According to DFT (LDA), SiGe5N8 (space group I-4) has a calculated widest band gap in the vicinity of the Fermi level of 1.950 eV and a calculated energy of the lowest unoccupied state relative to the highest occupied state of 1.950 eV.

According to hybrid DFT (HSE06), neutral V_P (site 1 of 5) in In2GaAl2P5 (space group Cm) (30-atom cell) (remark: doubtful) has a calculated widest band gap in the vicinity of the Fermi level of 0.590 eV, a total magnetic moment per cell of 0.500 Bohr magnetons and a maximum spin magnetic moment on a single atom of 0.046 Bohr magnetons.

According to hybrid DFT (HSE06), GeSi2N4 (space group P21/m) has a calculated widest band gap in the vicinity of the Fermi level of 5.149 eV and a calculated energy of the lowest unoccupied state relative to the highest occupied state of 5.149 eV.

According to DFT (PBEsol), As_Ge in GeSi2 (space group P-3m1) (1 in 8) has a calculated widest band gap in the vicinity of the Fermi level of 0.295 eV and a calculated energy of the lowest unoccupied state relative to the highest occupied state of 0.000 eV.